Relaxed structures from a DFT study of an adatom of Cr on free-standing monolayer InSe

They can include metastable forms and reference structures, such as a clean host or a free molecule. Learned potentials proposed many of the starting structures, and made any amorphous part.

A slab (CrIn72Se72, charge -2, net moment 6 μB), relaxed in r2SCAN+rVV10:
145
Lattice="24.0428 0 0 -12.0214 20.8217 0 0 0 21" pbc="T T F"
Se -7.89 16.141 7.27
Se 11.949 16.157 7.316
Se -3.984 9.232 7.444
Se 12.022 9.235 7.437
Se 16.036 9.234 7.436
Se -5.963 12.686 7.422
Se 14.033 12.719 7.438
Se 8.002 2.284 7.502
Se 12.016 2.3 7.491
Se 16.032 2.301 7.497
Se 20.044 2.28 7.517
Se -1.984 5.764 7.475
Se 2.007 5.757 7.508
Se 6.004 5.76 7.482
Se 10.01 5.76 7.478
Se 14.025 5.763 7.464
Se 18.043 5.757 7.475
Se 0.016 9.235 7.482
Se 4.014 9.24 7.482
Se 8.01 9.235 7.458
Se -1.976 12.715 7.461
Se 2.019 12.723 7.482
Se 6.015 12.724 7.472
Se 10.003 12.705 7.47
Se -3.989 16.201 7.489
Se 0.011 16.198 7.486
Se 4.018 16.2 7.491
Se 8.026 16.215 7.524
Se -2.024 19.667 7.517
Se 2.011 19.667 7.507
Se 6.044 19.675 7.529
Se 0.021 2.246 7.637
Se 3.984 2.271 7.584
Se -10.009 19.603 7.592
Se -6.076 19.674 7.608
Se 10.098 19.68 7.676
In -3.992 6.928 8.734
In 8.004 6.926 8.748
In 12.019 6.931 8.731
In 16.031 6.93 8.729
In -5.997 10.39 8.709
In -1.995 10.401 8.736
In 6.021 10.406 8.744
In 10.021 10.387 8.727
In 14.029 10.404 8.704
In -7.971 13.904 8.65
In -3.992 13.872 8.726
In 12.024 13.915 8.688
In 14.067 17.101 8.666
In 10.001 3.449 8.765
In 6.004 3.451 8.787
In 14.02 3.46 8.758
In 18.041 3.453 8.773
In 22.035 3.465 8.784
In 0.01 6.923 8.772
In 4.011 6.924 8.767
In 2.015 10.405 8.753
In 0.011 13.88 8.753
In 4.021 13.881 8.76
In 8.017 13.878 8.759
In -6.048 17.308 8.768
In -1.999 17.345 8.774
In 2.01 17.347 8.77
In 10.089 17.294 8.799
In 6.013 17.356 8.785
In -4.037 20.807 8.817
In -0.009 20.813 8.777
In 4.02 20.817 8.786
In 2.019 3.472 8.859
In 8.039 20.816 8.852
In -11.898 20.764 8.979
In -8.085 20.79 8.982
In -9.574 17.73 11.349
In -7.984 13.906 11.44
In 14.015 3.467 11.545
In 8.011 6.942 11.536
In 12.02 6.942 11.519
In 16.025 6.942 11.517
In -4.021 6.972 11.52
In -6.009 10.409 11.492
In -1.997 10.408 11.525
In 2.017 10.413 11.54
In 6.028 10.415 11.533
In 10.032 10.414 11.509
In 14.031 10.41 11.489
In -3.991 13.864 11.515
In 0.01 13.881 11.541
In 4.025 13.883 11.55
In 8.029 13.884 11.545
In 12.099 13.969 11.486
In 16.03 0 11.575
In 20.049 0.01 11.643
In 2.036 3.485 11.645
In 5.995 3.455 11.567
In 10.001 3.456 11.553
In 18.028 3.469 11.563
In 21.979 3.561 11.555
In 0.009 6.942 11.563
In 4.019 6.943 11.557
In -5.997 17.304 11.571
In -1.994 17.347 11.558
In 2.002 17.347 11.556
In 10.044 17.272 11.596
In 5.987 17.361 11.567
In -4.054 20.811 11.603
In -0.013 20.815 11.565
In 0.128 0.124 11.79
In -8.242 20.523 11.815
Se 10.077 12.734 12.742
Se 14.066 12.729 12.731
Se 4.045 2.293 12.831
Se 12.018 2.315 12.83
Se 16.016 2.323 12.836
Se 6.025 5.795 12.828
Se 10.023 5.787 12.804
Se 14.023 5.79 12.802
Se 18.027 5.801 12.804
Se -2.039 5.864 12.841
Se -4.017 9.276 12.797
Se 0.006 9.271 12.813
Se 4.026 9.269 12.815
Se 8.035 9.262 12.803
Se 12.036 9.258 12.785
Se 16.031 9.258 12.778
Se -6.007 12.707 12.757
Se -1.989 12.713 12.805
Se 2.016 12.725 12.816
Se 6.027 12.719 12.821
Se -7.974 16.112 12.818
Se -3.963 16.151 12.824
Se 0.009 16.185 12.833
Se 3.993 16.189 12.84
Se 7.962 16.19 12.831
Se -2.007 19.654 12.843
Se 1.999 19.66 12.836
Se 8.014 2.317 12.855
Se 20.024 2.346 12.876
Se -0.093 2.515 12.89
Se 2.018 5.836 12.867
Se -5.987 19.59 12.907
Se 10.067 19.617 12.892
Se 5.998 19.662 12.874
Se 11.82 16.052 13.091
Cr 12.704 18.35 13.297
Se -10.141 20.458 13.73

A slab (CrIn72Se72, charge -2, net moment 6 μB), relaxed in r2SCAN+rVV10:
145
Lattice="24.0428 0 0 -12.0214 20.8217 0 0 0 21" pbc="T T F"
Se -0.014 2.444 7.276
Se -9.94 19.615 7.307
Se 4.01 2.322 7.436
Se 8.034 2.321 7.438
Se 2.017 5.843 7.423
Se 6.027 5.799 7.437
Se 4.018 9.283 7.445
Se 12.049 2.316 7.48
Se 16.064 2.315 7.506
Se -2.015 5.792 7.492
Se 10.039 5.792 7.465
Se 14.042 5.783 7.493
Se 18.045 5.761 7.52
Se -4.012 9.258 7.487
Se -0.003 9.28 7.464
Se 8.035 9.274 7.476
Se 12.033 9.261 7.498
Se 16.027 9.256 7.508
Se -6.018 12.727 7.491
Se -2.006 12.736 7.482
Se 2.015 12.746 7.484
Se 6.021 12.75 7.477
Se 10.045 12.747 7.517
Se 14.002 12.745 7.529
Se -8.033 16.191 7.521
Se -4.005 16.196 7.473
Se 0.013 16.205 7.483
Se 4.033 16.21 7.512
Se -5.978 19.659 7.465
Se -1.98 19.669 7.459
Se 2.032 19.668 7.486
Se 20.064 2.248 7.615
Se 8.064 16.245 7.638
Se 6.064 19.665 7.592
Se 10.08 19.705 7.602
Se 11.972 16.253 7.675
In 8.037 0.012 8.727
In 0.217 0.159 8.676
In 1.966 3.494 8.652
In 6.016 3.475 8.704
In 10.03 3.471 8.733
In 8.025 6.946 8.73
In 0.004 6.954 8.729
In 4.021 6.962 8.71
In 2.011 10.421 8.738
In 6.017 10.428 8.735
In -2.001 17.36 8.745
In -8.039 20.803 8.68
In 16.052 0.002 8.792
In 18.063 3.448 8.822
In -1.943 3.456 8.774
In 14.054 3.464 8.768
In -4 6.945 8.776
In 12.036 6.94 8.759
In 16.044 6.934 8.779
In -6.007 10.416 8.771
In -2.005 10.419 8.754
In 10.031 10.425 8.774
In 14.026 10.422 8.786
In -4.011 13.89 8.76
In 0.002 13.892 8.755
In 4.02 13.896 8.774
In 8.024 13.879 8.785
In 16.027 13.879 8.785
In -9.999 17.439 8.793
In -6.007 17.354 8.756
In 2.019 17.361 8.77
In 0.022 20.818 8.75
In 12.018 13.903 8.852
In 6.005 17.361 8.864
In 10.01 17.484 8.978
In 8.086 20.773 8.986
In 23.498 0.198 11.358
In 1.971 3.485 11.442
In 3.892 0.024 11.477
In 8.004 0.009 11.509
In 6.011 3.474 11.489
In 10.021 3.466 11.521
In 4.011 6.942 11.494
In 8.019 6.934 11.518
In 12.032 6.932 11.546
In 0.01 6.961 11.518
In -2.007 10.418 11.543
In 2.005 10.415 11.526
In 5.993 10.381 11.521
In -0.007 13.89 11.542
In -6.019 17.363 11.543
In -2.014 17.362 11.534
In 0 20.816 11.538
In 18.069 3.432 11.608
In -1.964 3.504 11.577
In 14.048 3.461 11.556
In -4.005 6.95 11.56
In 16.044 6.929 11.567
In -6.004 10.409 11.558
In 10.024 10.406 11.563
In 14.027 10.41 11.576
In 7.967 13.782 11.556
In -4.016 13.893 11.55
In 4.003 13.885 11.564
In 12.008 13.887 11.643
In 16.034 13.855 11.566
In -9.96 17.414 11.589
In 1.996 17.358 11.56
In 5.983 17.369 11.65
In 4.026 20.813 11.572
In 9.846 17.394 11.788
In 8.38 20.768 11.816
Se 3.986 2.343 12.73
Se -6.052 19.711 12.74
Se 8.006 2.322 12.785
Se 12.018 2.315 12.807
Se 0.058 2.394 12.826
Se -1.985 5.842 12.827
Se 2.021 5.796 12.76
Se 6.009 5.782 12.778
Se 10.017 5.777 12.803
Se 14.028 5.779 12.832
Se 18.046 5.784 12.846
Se 3.996 9.233 12.799
Se 8.005 9.239 12.805
Se 12.023 9.237 12.837
Se -4.001 9.265 12.835
Se 0.005 9.27 12.806
Se 16.038 9.25 12.837
Se -5.998 12.714 12.84
Se -2.009 12.733 12.817
Se 1.988 12.719 12.815
Se 5.961 12.651 12.842
Se -7.984 16.152 12.829
Se -4.011 16.21 12.82
Se -0.022 16.2 12.817
Se -2.022 19.676 12.804
Se 1.985 19.669 12.832
Se 6.004 19.704 12.838
Se 16.028 2.31 12.859
Se 20.094 2.367 12.91
Se 9.998 12.696 12.876
Se 14.036 12.713 12.874
Se 7.888 16.009 12.895
Se 3.956 16.177 12.869
Se 12.042 16.262 12.891
Se -9.797 19.564 13.081
Cr 11.819 19.169 13.303
Se 9.39 19.16 13.724

A slab (CrIn72Se72, charge -2, net moment 4 μB), relaxed in HSE06:
145
Lattice="24.2335 0 0 -12.1167 20.9868 0 0 0 21" pbc="T T F"
Se -7.942 16.261 7.287
Se 12.009 16.274 7.338
Se 8.058 2.309 7.549
Se 12.104 2.325 7.528
Se 16.154 2.326 7.529
Se -2.002 5.81 7.514
Se 6.047 5.809 7.53
Se 10.084 5.813 7.519
Se 14.13 5.815 7.5
Se 18.181 5.81 7.508
Se -4.016 9.305 7.478
Se 0.015 9.311 7.518
Se 4.043 9.315 7.523
Se 8.069 9.313 7.501
Se 12.111 9.315 7.48
Se 16.158 9.313 7.472
Se -6.012 12.786 7.455
Se -1.994 12.818 7.495
Se 2.032 12.825 7.517
Se 6.06 12.827 7.513
Se 10.082 12.81 7.519
Se 14.133 12.828 7.482
Se -4.022 16.332 7.522
Se 0.007 16.33 7.517
Se 4.044 16.332 7.524
Se 2.019 19.827 7.538
Se 4.015 2.294 7.633
Se 20.201 2.306 7.551
Se 2.02 5.803 7.553
Se 8.081 16.345 7.56
Se -10.103 19.768 7.619
Se -2.048 19.828 7.551
Se 6.085 19.836 7.559
Se 0.018 2.262 7.685
Se -6.132 19.837 7.654
Se 10.171 19.84 7.712
In 14.161 17.224 8.636
In -4.027 6.984 8.748
In 16.154 6.99 8.742
In -6.044 10.472 8.721
In -2.012 10.485 8.748
In 14.137 10.492 8.722
In -8.035 14.014 8.662
In -4.026 13.984 8.736
In 12.112 14.034 8.716
In 16.161 0 8.793
In 6.046 3.484 8.817
In 10.076 3.483 8.784
In 14.127 3.492 8.771
In 18.18 3.487 8.783
In 22.207 3.493 8.804
In 0.006 6.981 8.788
In 4.038 6.983 8.79
In 8.064 6.986 8.769
In 12.11 6.991 8.75
In 2.027 10.49 8.769
In 6.064 10.492 8.765
In 10.095 10.474 8.751
In 0.009 13.993 8.763
In 4.048 13.996 8.774
In 8.076 13.994 8.778
In -6.1 17.446 8.778
In 10.153 17.439 8.819
In -2.017 17.487 8.783
In 2.021 17.489 8.779
In 6.053 17.499 8.797
In -4.073 20.977 8.837
In -0.016 20.983 8.789
In 20.21 0 8.859
In 2.029 3.499 8.883
In -12.002 20.925 9.007
In -8.167 20.951 8.991
In -9.539 17.893 11.303
In -4.052 7.024 11.548
In 16.147 7.001 11.544
In -6.053 10.486 11.518
In 10.108 10.502 11.547
In 14.139 10.498 11.521
In -8.039 14.007 11.467
In -4.024 13.975 11.539
In 12.188 14.079 11.53
In 12.1 -0.002 11.592
In 16.151 0.005 11.597
In 6.041 3.497 11.611
In 10.078 3.491 11.587
In 14.123 3.5 11.572
In 18.165 3.503 11.586
In 22.156 3.585 11.59
In 0.003 7.004 11.593
In 4.046 7.006 11.594
In 8.074 7.005 11.571
In 12.111 7.002 11.553
In -2.016 10.494 11.551
In 2.029 10.501 11.571
In 6.071 10.504 11.568
In 0.009 13.994 11.566
In 4.051 13.998 11.578
In 8.089 14.002 11.579
In -6.041 17.442 11.598
In 10.121 17.435 11.631
In -2.006 17.488 11.581
In 2.016 17.49 11.581
In 6.031 17.503 11.592
In -4.08 20.982 11.637
In 20.193 0.018 11.661
In 2.045 3.521 11.682
In 0.105 0.109 11.838
In -8.284 20.739 11.835
Se 14.179 12.836 12.741
Se 12.111 2.337 12.836
Se 16.139 2.345 12.838
Se 10.1 5.839 12.818
Se 14.132 5.839 12.809
Se -2.056 5.908 12.85
Se 6.071 5.854 12.846
Se 18.165 5.851 12.809
Se -4.046 9.345 12.803
Se 0.002 9.35 12.822
Se 8.094 9.342 12.818
Se 12.13 9.336 12.798
Se 16.156 9.335 12.783
Se 4.052 9.35 12.828
Se -6.048 12.799 12.762
Se -2.007 12.818 12.808
Se 2.028 12.831 12.823
Se 6.069 12.828 12.83
Se 10.148 12.839 12.761
Se -8.011 16.219 12.833
Se -3.991 16.284 12.824
Se 0.01 16.317 12.836
Se 4.021 16.323 12.845
Se 8.023 16.328 12.836
Se 2.011 19.82 12.839
Se 4.073 2.342 12.866
Se 8.077 2.34 12.868
Se 20.173 2.369 12.878
Se -0.093 2.528 12.904
Se 2.026 5.89 12.879
Se -6.039 19.751 12.908
Se -2.022 19.811 12.851
Se 6.037 19.824 12.875
Se 10.113 19.795 12.888
Se 11.895 16.188 13.098
Cr 13.016 18.381 13.414
Se -10.206 20.623 13.713

A slab (CrIn72Se72, charge +2, net moment 4 μB), relaxed in HSE06:
145
Lattice="24.2335 0 0 -12.1167 20.9868 0 0 0 21" pbc="T T F"
Se 20.192 2.392 7.343
Se 8.069 16.294 7.313
Se 12.174 16.288 7.331
Se 6.023 19.835 7.314
Se 10.108 19.831 7.314
Se 4.044 2.335 7.431
Se 8.075 2.333 7.432
Se 12.106 2.337 7.424
Se 0.01 2.353 7.415
Se 16.141 2.357 7.402
Se -2.014 5.847 7.412
Se 2.022 5.831 7.431
Se 6.057 5.828 7.434
Se 10.094 5.829 7.43
Se 14.132 5.836 7.42
Se 18.172 5.85 7.408
Se -4.035 9.333 7.418
Se 0.002 9.328 7.425
Se 4.038 9.321 7.43
Se 8.077 9.318 7.426
Se 12.12 9.322 7.421
Se 16.16 9.328 7.418
Se -6.049 12.822 7.416
Se -2.019 12.824 7.42
Se 2.01 12.815 7.415
Se 6.046 12.803 7.411
Se 10.112 12.802 7.404
Se 14.155 12.811 7.406
Se -8.056 16.316 7.408
Se -4.036 16.322 7.422
Se -0.014 16.319 7.414
Se 3.994 16.298 7.358
Se -10.074 19.818 7.412
Se -6.056 19.822 7.427
Se -2.027 19.822 7.426
Se 1.991 19.822 7.406
In 20.178 0.037 8.473
In 6.031 17.48 8.491
In 10.129 17.459 8.458
In 0.002 0 8.566
In 16.132 0.016 8.587
In -2.021 3.526 8.645
In 18.165 3.526 8.641
In 4.021 13.975 8.65
In 8.08 13.973 8.578
In 12.142 13.97 8.637
In -10.071 17.472 8.639
In 1.995 17.485 8.648
In 4.063 0.012 8.682
In 8.077 0.006 8.686
In 12.091 0.014 8.678
In 2.042 3.512 8.685
In 6.066 3.502 8.691
In 10.088 3.503 8.687
In 14.111 3.516 8.674
In -4.039 7.01 8.67
In 0.005 7.004 8.681
In 4.043 6.992 8.69
In 8.077 6.986 8.689
In 12.112 6.993 8.682
In 16.15 7.005 8.675
In -6.054 10.494 8.676
In -2.019 10.495 8.679
In 2.017 10.486 8.682
In 6.058 10.465 8.682
In 10.1 10.463 8.676
In 14.143 10.482 8.674
In -8.062 13.982 8.667
In -4.035 13.989 8.677
In -0.008 13.986 8.673
In -6.046 17.489 8.678
In -2.027 17.491 8.679
In 10.215 17.409 11.24
In 20.177 0.122 11.258
In 5.97 17.446 11.28
In 0.201 0.109 11.378
In 15.984 0.11 11.395
In -2.014 3.525 11.446
In 18.159 3.529 11.443
In 8.093 13.779 11.388
In 12.143 13.962 11.439
In -10.064 17.476 11.441
In 1.994 17.492 11.449
In 4.081 0.013 11.487
In 8.078 0.006 11.489
In 12.077 0.016 11.481
In 2.052 3.524 11.489
In 6.067 3.503 11.494
In 10.087 3.504 11.489
In 14.101 3.53 11.477
In -4.038 7.006 11.471
In 0.003 7.004 11.481
In 4.044 6.992 11.492
In 8.078 6.984 11.491
In 12.112 6.993 11.484
In 16.152 7.004 11.476
In 10.109 10.447 11.48
In -6.053 10.494 11.477
In -2.018 10.496 11.479
In 2.017 10.489 11.482
In 6.054 10.453 11.486
In 14.145 10.484 11.475
In -8.064 13.984 11.468
In -4.034 13.989 11.478
In -0.003 13.989 11.474
In 4.028 13.972 11.45
In -6.046 17.486 11.478
In -2.024 17.489 11.48
Se 8.103 16.384 12.594
Se 9.984 19.742 12.584
Se 6.082 19.823 12.604
Se -0.011 2.327 12.727
Se 12.113 2.336 12.745
Se 20.19 2.311 12.681
Se 16.153 2.35 12.724
Se -2.022 5.821 12.729
Se 10.099 5.831 12.748
Se 14.138 5.839 12.744
Se 18.178 5.825 12.725
Se -4.036 9.325 12.735
Se 0.001 9.329 12.741
Se 4.035 9.328 12.75
Se 8.081 9.324 12.748
Se 12.127 9.326 12.745
Se 16.16 9.329 12.736
Se -6.056 12.826 12.734
Se -2.013 12.828 12.737
Se 2.03 12.834 12.731
Se 6.063 12.831 12.727
Se 10.115 12.819 12.723
Se 14.137 12.828 12.723
Se -8.082 16.322 12.725
Se -4.036 16.321 12.739
Se 0.012 16.327 12.73
Se 4.065 16.34 12.684
Se 12.104 16.327 12.678
Se -10.099 19.808 12.725
Se -6.055 19.813 12.749
Se -2.023 19.817 12.747
Se 2.015 19.822 12.726
Se 4.041 2.331 12.753
Se 8.077 2.331 12.751
Se 2.015 5.834 12.751
Se 6.058 5.83 12.753
Cr 8.056 18.644 13.687

A slab (CrIn72Se72, charge +2, net moment 4 μB), relaxed in HSE06:
145
Lattice="24.2335 0 0 -12.1167 20.9868 0 0 0 21" pbc="T T F"
Se 3.979 16.288 7.334
Se 8.086 16.303 7.317
Se 6.045 19.838 7.316
Se 10.133 19.842 7.316
Se 4.052 2.339 7.427
Se 8.082 2.335 7.435
Se 12.112 2.337 7.434
Se 0.018 2.358 7.405
Se 16.145 2.354 7.417
Se 20.198 2.386 7.355
Se -2.015 5.847 7.415
Se 2.026 5.837 7.427
Se 6.064 5.832 7.435
Se 10.099 5.831 7.439
Se 14.133 5.833 7.436
Se 18.172 5.845 7.418
Se -4.04 9.331 7.423
Se -0.002 9.327 7.424
Se 4.039 9.324 7.429
Se 8.08 9.321 7.435
Se 12.118 9.323 7.436
Se 16.155 9.327 7.429
Se -6.056 12.822 7.422
Se -2.027 12.82 7.42
Se 2.003 12.81 7.412
Se 6.044 12.804 7.413
Se 10.112 12.805 7.418
Se 14.148 12.814 7.418
Se -8.06 16.318 7.415
Se -4.04 16.321 7.424
Se -0.021 16.315 7.411
Se 12.167 16.298 7.354
Se -10.065 19.822 7.405
Se -6.048 19.822 7.426
Se -2.022 19.822 7.428
Se 1.994 19.819 7.412
In 20.209 0.032 8.488
In 6.02 17.468 8.459
In 10.133 17.485 8.487
In 0.029 0.016 8.59
In 16.148 0.003 8.573
In -2.008 3.523 8.647
In 4.013 13.973 8.643
In 8.077 13.983 8.573
In -10.069 17.486 8.647
In 1.991 17.475 8.643
In 4.068 0.014 8.678
In 8.08 0.007 8.688
In 12.092 0.013 8.684
In 2.046 3.516 8.679
In 6.07 3.504 8.692
In 10.091 3.504 8.696
In 14.115 3.512 8.688
In 18.176 3.523 8.652
In -4.038 7.008 8.675
In 0.007 7.003 8.681
In 4.046 6.994 8.689
In 8.08 6.987 8.696
In 12.113 6.993 8.696
In 16.152 7.003 8.686
In -6.057 10.494 8.682
In -2.022 10.492 8.68
In 2.014 10.482 8.681
In 6.057 10.465 8.685
In 10.099 10.467 8.689
In 14.142 10.486 8.686
In -8.066 13.986 8.675
In -4.041 13.989 8.68
In -0.015 13.982 8.671
In 12.139 13.979 8.652
In -6.048 17.491 8.681
In -2.032 17.489 8.68
In 5.932 17.417 11.24
In 20.211 0.105 11.276
In 10.199 17.45 11.274
In 0.178 0.102 11.397
In 15.956 0.103 11.384
In -2.002 3.523 11.449
In 8.068 13.766 11.385
In 4.012 13.966 11.445
In -10.066 17.491 11.449
In 1.984 17.478 11.445
In 4.083 0.016 11.482
In 8.079 0.007 11.49
In 12.073 0.013 11.488
In 2.055 3.527 11.482
In 6.071 3.505 11.494
In 10.089 3.504 11.498
In 14.106 3.523 11.493
In 18.17 3.52 11.452
In -4.038 7.003 11.476
In 0.004 7.001 11.482
In 4.045 6.993 11.491
In 8.079 6.986 11.499
In 12.113 6.993 11.498
In 16.155 7.002 11.487
In 6.049 10.449 11.489
In -6.057 10.494 11.483
In -2.023 10.492 11.481
In 2.011 10.483 11.481
In 10.104 10.454 11.493
In 14.142 10.489 11.487
In -8.071 13.988 11.476
In -4.042 13.988 11.481
In -0.014 13.983 11.472
In 12.134 13.975 11.453
In -6.051 17.489 11.481
In -2.032 17.487 11.48
Se 8.057 16.428 12.591
Se 6.134 19.752 12.594
Se 10.095 19.818 12.61
Se 0.006 2.343 12.728
Se 4.045 2.335 12.748
Se 16.165 2.324 12.731
Se 20.2 2.304 12.686
Se -2.021 5.82 12.731
Se 2.02 5.837 12.749
Se 18.179 5.818 12.734
Se -4.04 9.323 12.74
Se -0.004 9.326 12.742
Se 16.157 9.328 12.746
Se -6.062 12.826 12.74
Se -2.021 12.824 12.738
Se 2.02 12.828 12.729
Se 6.045 12.828 12.73
Se 10.097 12.837 12.732
Se 14.128 12.834 12.734
Se -8.086 16.326 12.731
Se -4.041 16.32 12.742
Se 0.003 16.322 12.728
Se 4.05 16.329 12.683
Se 12.097 16.341 12.686
Se -10.083 19.819 12.727
Se -6.051 19.817 12.749
Se 2.014 19.808 12.729
Se 8.08 2.331 12.755
Se 12.116 2.331 12.755
Se 6.059 5.831 12.755
Se 10.1 5.831 12.759
Se 14.142 5.833 12.755
Se 4.031 9.327 12.751
Se 8.077 9.327 12.756
Se 12.123 9.33 12.756
Se -2.023 19.814 12.751
Cr 8.088 18.662 13.684

A slab (CrIn72Se72, charge +1, net moment 5 μB), relaxed in HSE06:
145
Lattice="24.2335 0 0 -12.1167 20.9868 0 0 0 21" pbc="T T F"
Se 4.051 2.34 7.246
Se 20.192 2.34 7.246
Se 0.004 2.37 7.199
Se -2.018 5.84 7.244
Se 2.027 5.839 7.244
Se -4.035 9.328 7.25
Se 0.004 9.33 7.246
Se 4.044 9.328 7.249
Se -6.047 12.818 7.245
Se -2.013 12.824 7.247
Se 2.021 12.824 7.246
Se 6.057 12.818 7.245
Se 10.099 12.816 7.247
Se 14.144 12.815 7.249
Se -8.04 16.303 7.204
Se -4.024 16.321 7.244
Se 0.005 16.324 7.249
Se 4.034 16.321 7.244
Se 8.049 16.304 7.199
Se 12.122 16.299 7.183
Se -10.072 19.834 7.182
Se -6.043 19.823 7.248
Se 6.053 19.823 7.247
Se 10.082 19.832 7.186
Se 8.086 2.334 7.255
Se 12.121 2.333 7.256
Se 16.156 2.334 7.255
Se 6.066 5.831 7.253
Se 10.103 5.829 7.256
Se 14.14 5.83 7.256
Se 18.177 5.831 7.253
Se 8.083 9.325 7.254
Se 12.122 9.324 7.257
Se 16.16 9.325 7.255
Se -2.013 19.822 7.254
Se 2.022 19.823 7.253
In 0.006 0.021 8.376
In -10.076 17.481 8.376
In 10.085 17.477 8.378
In 4.051 0.004 8.469
In 8.094 0.006 8.508
In 12.122 0.003 8.509
In 16.148 0.006 8.507
In 20.191 0.005 8.469
In -2.017 3.512 8.484
In 2.026 3.511 8.484
In 6.074 3.506 8.507
In 10.106 3.5 8.512
In 14.136 3.501 8.512
In 18.168 3.506 8.507
In -4.038 7.001 8.505
In 0.004 7.003 8.499
In 4.047 7 8.504
In 8.086 6.994 8.509
In 12.122 6.991 8.512
In 16.158 6.994 8.51
In -6.051 10.489 8.506
In -2.014 10.494 8.503
In 2.023 10.494 8.502
In 6.061 10.488 8.505
In 10.101 10.481 8.508
In 14.142 10.48 8.51
In -8.063 13.98 8.489
In -4.028 13.988 8.5
In 0.005 13.991 8.502
In 4.037 13.988 8.499
In 8.073 13.983 8.485
In 12.121 13.983 8.471
In -6.039 17.485 8.487
In -2.009 17.49 8.505
In 2.018 17.49 8.505
In 6.051 17.484 8.485
In 0.006 0.062 11.166
In -10.035 17.461 11.164
In 10.043 17.459 11.166
In 4.129 0.05 11.278
In 8.103 0.007 11.309
In 12.122 0.003 11.31
In 16.139 0.007 11.308
In 20.115 0.049 11.278
In -2.021 3.512 11.285
In 2.029 3.512 11.284
In 6.08 3.513 11.308
In 10.107 3.5 11.312
In 14.136 3.501 11.312
In 18.164 3.512 11.308
In -4.036 7 11.305
In 0.005 7.001 11.298
In 4.046 7 11.304
In 8.086 6.994 11.31
In 12.121 6.99 11.313
In 16.158 6.994 11.311
In -6.051 10.49 11.306
In -2.014 10.494 11.303
In 2.023 10.494 11.302
In 6.061 10.489 11.305
In 10.097 10.472 11.309
In 14.146 10.473 11.311
In 12.121 13.889 11.28
In -8.065 13.979 11.289
In -4.029 13.989 11.3
In 0.005 13.99 11.302
In 4.038 13.988 11.298
In 8.072 13.98 11.286
In -6.038 17.486 11.288
In -2.01 17.488 11.305
In 2.02 17.489 11.304
In 6.049 17.486 11.285
Se 12.123 16.362 12.45
Se 0.005 2.315 12.523
Se -8.088 16.333 12.526
Se 8.096 16.331 12.527
Se -10.125 19.802 12.459
Se 10.136 19.802 12.46
Se 4.041 2.341 12.558
Se 8.083 2.333 12.568
Se 12.121 2.331 12.568
Se 16.159 2.333 12.567
Se 20.202 2.341 12.56
Se -2.012 5.826 12.554
Se 2.022 5.825 12.554
Se 6.062 5.834 12.566
Se 10.101 5.83 12.569
Se 14.142 5.83 12.569
Se 18.182 5.833 12.567
Se -4.032 9.328 12.562
Se 0.005 9.326 12.558
Se 4.041 9.328 12.561
Se 8.078 9.326 12.568
Se 12.121 9.326 12.568
Se 16.165 9.326 12.568
Se -6.056 12.829 12.556
Se -2.015 12.826 12.558
Se 2.025 12.826 12.558
Se 6.065 12.828 12.553
Se 10.091 12.822 12.56
Se 14.15 12.822 12.564
Se -4.038 16.323 12.556
Se 0.005 16.321 12.561
Se 4.048 16.323 12.553
Se -6.047 19.815 12.56
Se -2.012 19.818 12.566
Se 2.021 19.818 12.567
Se 6.057 19.815 12.558
Cr 12.124 18.649 13.818
